Computed values

[r2SCAN] Ca₂VMnO₇ (space group Cm, #8), neutral native Ca interstitial, 33-atom cell: net μ_spin per cell = 8 μ_B, maximum spin magnetic moment on a single atom = 2.369 μ_B
[AM05] BaCaMg (space group I4mm), Zn substituting for Mg, 1 in 9: DOS near E_F (about ±0.4 eV) = 1.103 states/eV per atom